First-principles data

Li2HgBr4 [I-4] by r2SCAN -> energy relative to the I-42m order 0.144 meV/atom
AgZn2GaO4 [Ama2, orthorhombic] by PBEsol (remark: doubtful: it relaxed to a cell whose proportions differ from the given one's by over 8%) -> energy relative to the I-42m order 41.00 meV/atom
CdHg2ZnS4 [P1] by optB88-vdW (remark: doubtful: it includes the strain energy of another functional's geometry) -> energy relative to the I-42m order 5.822 meV/atom
Li3AgI4 [Amm2, orthorhombic] by r2SCAN+D3(BJ)-ATM (remark: doubtful: it includes the strain energy of another functional's geometry) -> energy relative to the I-42m order 0.458 meV/atom
MgBeZn2Se4 [Ama2, orthorhombic] by HSE06 -> energy relative to the I-42m order 10.54 meV/atom
NaCuIn2Se4 [C2] by HSE06 (remark: doubtful: it includes the strain energy of another functional's geometry) -> energy relative to the I-42m order -6.780 meV/atom
Cu3AsSe4 [Pc, monoclinic] by TM (remark: doubtful: it includes the strain energy of another functional's geometry) -> energy relative to the I-42m order 22.80 meV/atom
BaAg2SnSe4 [I-4, tetragonal] by BLYP (remark: doubtful: it includes the strain energy of another functional's geometry) -> energy relative to the I-42m order 130.5 meV/atom
ordered HgS0.25Se0.25Te0.5 [Ama2, orthorhombic] by PBEsol -> energy relative to the I-42m order -5.499 meV/atom
Rb2ZnGeSe4 [P4/nbm, tetragonal] by LAK (remark: doubtful: it includes the strain energy of another functional's geometry) -> energy relative to the I-42m order 10.89 meV/atom
Au2CuAlTe4 [C2] by PET-OMat-S (machine-learned potential) -> energy relative to the I-42m order 4.788 meV/atom
MgLi2SiS4 [C2, monoclinic] by PBEsol+D3 -> energy relative to the I-42m order -4.175 meV/atom
In4AsSb3 [Pc] by AM05 (remark: doubtful: it includes the strain energy of another functional's geometry) -> energy relative to the I-42m order 1.737 meV/atom
Be2CuScTe4 [Aem2, orthorhombic] by PBEsol -> energy relative to the I-42m order 1.205 meV/atom
AuCu2GaTe4 [Amm2, orthorhombic] by r2SCAN (remark: doubtful) -> energy relative to the I-42m order -8.391 meV/atom
MgGa2Te4 [Aem2, orthorhombic] by revTPSS -> energy relative to the I-42m order -9.781 meV/atom